Computed values

LAK on r2SCAN geometries run on amorphous Ga-Zn oxide (Ga:Zn = 5:1), Ga atom (bonded to 5 O; 3.19 Å from the defect) at an O vacancy with one H 2.4 Å away (charge -1; as H on metal; the missing O was bonded to 3 Ga; the metals nearest to the vacant site are Ga at 1.5 Å, Ga at 1.7 Å, Ga at 2.1 Å, Ga at 3.1 Å and Zn at 3.4 Å) (remark: such values missed their lab check; a learned potential made the glass; metals trap two of the electrons) finished: quadrupole interaction constant C_Q of the ⁷¹Ga nucleus = -14.5 MHz
HSE06 on r2SCAN geometries run on amorphous Ga2O3, Ga atom (bonded to 5 O at 1.89 to 2.08 Å), defect-free, quenched sample 5 (remark: such values missed their lab check; a learned potential made the glass) finished: quadrupole interaction constant C_Q of the ⁷¹Ga nucleus = -17.2 MHz
r2SCAN run on a-Ga-Zn-O (cation ratio Ga:Zn = 2:1), Ga atom (bonded to 4 O; 3.78 Å from the defect) at interstitial H (charge -1; as H on metal; nearest metals Ga at 1.7 Å, Ga at 1.8 Å, Zn at 2.7 Å, Zn at 3.0 Å and Ga at 3.1 Å) (remark: such values missed their lab check; a learned potential made the glass; usually not the lowest form at this charge) finished: quadrupole interaction constant C_Q of the ⁷¹Ga nucleus = -16.2 MHz, EFG asymmetry parameter η = 0.77
HSE06 on r2SCAN geometries run on amorphous In-Ga-Zn oxide (In:Ga:Zn = 2:1:2), Ga atom (bonded to 5 O at 1.91 to 2.00 Å), defect-free, quenched sample 7 (remark: such values missed their lab check; a learned potential made the glass) finished: quadrupole interaction constant C_Q of the ⁷¹Ga nucleus = 17.3 MHz
r2SCAN run on a-In-Ga-O (cation ratio In:Ga = 1:1), Ga atom (bonded to 5 O; 3.82 Å from the defect) at an O vacancy with one H 3.7 Å away (charge -1; as H on metal; the missing O was bonded to 1 In and 2 Ga; the metals nearest to the vacant site are In at 1.5 Å, In at 2.0 Å, In at 2.4 Å, In at 3.3 Å and Ga at 3.3 Å) (remark: such values missed their lab check; a learned potential made the glass; it may ionize in a larger cell; metals trap two of the electrons, and in HSE06 such forms are almost never as stable as charge +1) finished: quadrupole interaction constant C_Q of the ⁷¹Ga nucleus = -9.8 MHz, EFG asymmetry parameter η = 0.81
r2SCAN run on a-Ga-Zn-O (cation ratio Ga:Zn = 1:1), Ga atom (bonded to 4 O; 3.53 Å from the defect) at an O vacancy holding one H (charge +1; as H on metal; the missing O was bonded to 2 Ga and 1 Zn; nearest metals Ga at 1.8 Å, Zn at 2.0 Å, Ga at 3.1 Å, Ga at 3.5 Å and Zn at 3.6 Å) (remark: such values missed their lab check; a learned potential made the glass; the sign means little, as η is near 1) finished: quadrupole interaction constant C_Q of the ⁷¹Ga nucleus = -8.0 MHz, EFG asymmetry parameter η = 0.98
HSE06 on r2SCAN geometries run on a-In-Ga-O (cation ratio In:Ga = 1:5), Ga atom (bonded to 4 O at 1.83 to 1.89 Å), defect-free quenched configuration #5 (remark: such values missed their lab check; a learned potential made the glass; the sign means little, as η is near 1) finished: quadrupole interaction constant C_Q of the ⁷¹Ga nucleus = 9.6 MHz
HSE06 on r2SCAN geometries run on a-InGaZnO (In:Ga:Zn = 1:3:2), Ga atom (bonded to 4 O; 2.60 Å from the defect) at an O vacancy (charge +2; the missing O was bonded to 2 Ga and 1 Zn; nearest metals Ga at 1.9 Å, Zn at 2.6 Å, Ga at 2.6 Å, Ga at 3.3 Å and Zn at 3.4 Å) (remark: such values missed their lab check; a learned potential made the glass) finished: quadrupole interaction constant C_Q of the ⁷¹Ga nucleus = 38.8 MHz
HSE06 on r2SCAN geometries run on a-InGaZnO (In:Ga:Zn = 1:4:1), Ga atom (bonded to 4 O at 1.82 to 1.96 Å), defect-free quenched configuration #7 (remark: such values missed their lab check; a learned potential made the glass) finished: quadrupole interaction constant C_Q of the ⁷¹Ga nucleus = -26.8 MHz
HSE06 on r2SCAN geometries run on amorphous In-Ga-Zn oxide (In:Ga:Zn = 1:2:1), Ga atom (bonded to 4 O at 1.78 to 1.90 Å), defect-free, quenched sample 7 (remark: such values missed their lab check; a learned potential made the glass) finished: quadrupole interaction constant C_Q of the ⁷¹Ga nucleus = 23.7 MHz
r2SCAN run on a-InGaZnO (In:Ga:Zn = 3:1:1), Ga atom (bonded to 4 O; 3.92 Å from the defect) at an O vacancy (charge 0; the missing O was bonded to 4 In; nearest metals In at 1.8 Å, In at 2.1 Å, In at 2.4 Å, In at 2.6 Å and In at 3.8 Å) (remark: such values missed their lab check; a learned potential made the glass; the sign means little, as η is near 1) finished: quadrupole interaction constant C_Q of the ⁷¹Ga nucleus = -22.6 MHz, EFG asymmetry parameter η = 1
LAK on r2SCAN geometries run on amorphous In-Ga oxide (In:Ga = 1:2), Ga atom (bonded to 4 O; 2.50 Å from the defect) at interstitial H (charge -1; as a hydroxyl; nearest metals Ga at 2.5 Å, Ga at 2.6 Å, In at 2.7 Å, In at 3.2 Å and Ga at 3.2 Å) (remark: such values missed their lab check; a learned potential made the glass; metals trap two of the electrons, and in HSE06 such forms are almost never as stable as charge +1) finished: quadrupole interaction constant C_Q of the ⁷¹Ga nucleus = -18.3 MHz